| Compound | Space group | System | Method | Remark | Result |
|---|---|---|---|---|---|
| (110)-oriented TlCuMg24Cd6S32 surface | P-43m | - | DFT (r2SCAN) | may be polar | surface energy γ 0.62 J m⁻² |
| PtRhSe2Cl2 | P2_1/m | - | rev-vdW-DF2 | - | magnetic moment 0.00 μB per atom |
| Cs2CdSe2 | Ibam | - | r2SCAN+rVV10 | - | E_f -1.23 eV atom⁻¹ |
| W5Os4C4 | P63/mmc | no spin | DFT (r2SCAN) | - | E_f -0.05 eV atom⁻¹ |